Simulation summary

hexagonal GaN, Mo in an interstitial position, in the lowest form on its migration path by DFT (r2SCAN) (remark: the supercell may bias an open shell's anisotropy; not checked against measurements) -> lowest principal value of the elastic dipole tensor for q = +3, E_F = E_VBM (positive = expansive) 16.2 eV, elastic dipole tensor, middle principal component, q = +3, E_F at VBM, positive if the defect expands the lattice 28.1 eV, maximum principal elastic dipole, charge +3, E_F − E_VBM = 0 (positive for expansion) 29.3 eV
baddeleyite (ZrO2), Al substituting for Zr complexed with Ge substituting for Zr, in its lowest form at each charge by DFT (r2SCAN) (remark: not checked against measurements) -> lowest principal value of the elastic dipole tensor for q = -3, E_F = E_VBM (positive = expansive) -6.7 eV, elastic dipole tensor, middle principal component, q = -3, E_F at VBM, positive if the defect expands the lattice 7.3 eV, maximum principal elastic dipole, charge -3, E_F − E_VBM = 0 (positive for expansion) 19.9 eV
alpha-quartz SiO2 (space group #154), Ge substituting for Si complexed with N substituting for O, in its lowest form at each charge by DFT (r2SCAN) (remark: not checked against measurements) -> lowest principal value of the elastic dipole tensor for q = -1, E_F = E_VBM (positive = expansive) -0.2 eV, elastic dipole tensor, middle principal component, q = -1, E_F at VBM, positive if the defect expands the lattice 0.8 eV, maximum principal elastic dipole, charge -1, E_F − E_VBM = 0 (positive for expansion) 4.8 eV
diamond-cubic Ge, substitutional As complexed with substitutional S, in its lowest form at each charge by hybrid DFT (HSE06) -> lowest principal value of the elastic dipole tensor for q = +1, E_F = E_VBM (positive = expansive) -3.1 eV, elastic dipole tensor, middle principal component, q = +1, E_F at VBM, positive if the defect expands the lattice -3.1 eV, maximum principal elastic dipole, charge +1, E_F − E_VBM = 0 (positive for expansion) 11.9 eV